DFT results

With HISS+SOC, we obtain for a (010) slab of monoclinic calcium magnesium tungstate (Ca₂MgWO₆) [#14] (film thickness 5.6 Å) a calculated smallest direct gap of 5.036 eV.